Computed values

| Compound | System | Functional | Remark | Result |
|---|---|---|---|---|
| initially bare tetragonal SrTiO3(001), SrO-ended, after replacing 9.9 O per nm² by S | reaction O(surface) + 1/2 S2(g) → S(surface) + 1/2 O2(g), 1.21 nm² cell | r2SCAN+rVV10 | not checked against measurements; the slab may be too thin; this coverage is unstable against its neighbours, or a lower structure was missed | coverage-averaged reaction energy, 0 → this coverage 1.83 eV |
| C at the Mo(110)/β-Si3N4(0001) coincidence interface | one solute per 1.05 nm² of interface, lattice-matched at 15:2 surface cells with a 19.5° twist, mismatch strain of 3.6% and 1.5% taken up by Si3N4 | PBEsol | the same calculation in r2SCAN missed its lab check; an idealized interface, with no sites tried inside the Si3N4; a lower structure may exist; the fracture surfaces are metastable | effect of solute on work of separation, per solute atom, Rice-Wang (positive = cohesion-enhancing, negative = embrittling), Mo-side fracture surface carrying the solute 0.37 eV |